{"compound": "Ta2Pt9Ag", "space_group": "P4/mmm", "system": "neutral Pt vacancy (site 4 of 4), 24-atom cell, from the pure elements", "method": "HSE06 hybrid DFT", "remark": "doubtful: it includes the strain energy of another functional's geometry", "defect formation energy [eV]": 1.94}
{"compound": "melilite CoSr2Ge2O7", "system": "neutral O vacancy (next to 1 Co and 1 Ge), 48-atom cell", "method": "r2SCAN+rVV10", "net spin moment of the cell [μB]": 12, "largest spin moment on one atom [μB]": 2.549}